DFT results

Compound & Symmetry & System & Method & Remark & Result & measured \\
\hline
Ba2 O7 Sn2 Sr1 & No. 139 & under 15 GPa & r2SCAN & - & lattice constant a 3.994 Å; lattice constant c 20.77 Å; density 7.132 g/cm³; mean distance to the nearest neighbour 2.151 Å; shortest distance from O to its first shell of neighbours 1.991 Å; longest distance from O to its first shell of neighbours 2.040 Å & - \\
C4 Cr2 Nb1 Ta1 & No. 65 & - & optPBE-vdW & - & net moment 0.53 μB/atom & - \\
Sn3Bi & I-42d & - & rMS-RPBEl & - & volume 29.0 Å³/atom & - \\
copper aluminium disulphide (CuAlS2) & No. 84 & - & PBE0-1/3 & - & calculated band gap 5.44 eV & CuAlS2 (chalcopyrite, I-42d): band gap = 3.49 eV (direct) \\
S4 Se2 Ta1 W2 & No. 8 & +2.25% [100]/[010] shear strain & OFR2 & - & calculated band gap 0.00 eV & - \\
HfTiMoPd & P4mm & +1.2% biaxial strain in the (001) plane & PBEsol & - & volume 16.7 Å³/atom & - \\
Cs3OsS4 & I4/mmm & - & r2SCAN & - & density 4.433 g/cm³; mean distance to the nearest neighbour 2.746 Å; lattice constant a 8.177 Å; lattice constant c 8.035 Å; mean distance from the Cs site to its first shell of neighbours 3.670 Å & - \\
Ag2 S4 Si1 Zn1 & No. 7 & - & r2SCAN & - & hole mass (harmonic mean over directions) 0.906 m_e & - \\
O6 Pd1 Ta2 & No. 65 & - & PBEsol & - & density of states within about 0.4 eV of the Fermi level 0.396 states/eV per atom; energy relative to the P42/mnm order 36.87 meV/atom & - \\
Au2CuSb & P4/mmm & on the lattice of Au2CuBi & MS0 & - & mean Fermi velocity 8.434 10⁵ m/s & - \\
CoPtF6 & P-31c & - & MACE-MPA-0 (machine-learned potential) & without LO-TO splitting & top optical phonon 569 cm-1 & - \\
I2 S1 Sr2 & No. 166 & - & LDA & - & hole mass (harmonic mean over directions) 0.538 m_e; shear modulus (Hill average) 14.08 GPa; Young's modulus (Hill average) 35.76 GPa; elastic constant C11 52.03 GPa; elastic constant C12 15.12 GPa & - \\
Cr1 Rb3 Te4 & No. 217 & -1.5% (001) biaxial strain & WC & - & density of states within about 0.2 eV of the Fermi level 0.563 states/eV per atom; spin polarisation near the Fermi level 98.36 %; largest spin moment on one atom 1.886 μB & - \\
Ca2 Hf1 O4 & No. 139 & - & BLYP & - & volume 14.8 Å³/atom & - \\
Bi1 Cu1 O1 Te1 & No. 129 & - & MACE-MPA-0 (machine-learned potential) & - & energy of formation -0.65 eV/atom & - \\
Na2SiSTe2 & I4mm & - & PBEsol & - & energy of formation -0.51 eV/atom & - \\
Zr4Hf5Ti3V4 & I4mm & - & PBEsol & - & density of states within about 0.4 eV of the Fermi level 1.660 states/eV per atom & - \\
C14H16N2Se6 & No. 2 & under 4 GPa & rVV10 & - & volume 10.2 Å³/atom & - \\
Co7 Cu1 Ni2 & No. 156 & - & PBEsol & - & energy of formation 0.02 eV/atom & - \\
Br2 F4 K2 Zr1 & No. 139 & - & LDA & without LO-TO splitting & top optical phonon 576 cm-1 & - \\
Ca2SiO4 & I4/mmm & at 16 GPa & WC & - & shear modulus (Hill average) 133.7 GPa; Young's modulus (Hill average) 338.1 GPa; elastic constant C11 406.3 GPa; elastic constant C12 143.9 GPa; elastic constant C13 152.1 GPa & Ca2SiO4 (phase not stated) at ambient pressure: Young's modulus = 140 GPa \\
Cd1 Mg1 Se6 Zn4 & No. 156 & - & WC & - & mean electron mass 0.10 m_e & - \\
C1 Cr1 N2 W2 & No. 139 & - & r2SCAN & - & volume 9.8 Å³/atom & - \\
Cs2ScAgBr6 & Fm-3m & - & HSE06 & - & calculated band gap 4.16 eV & - \\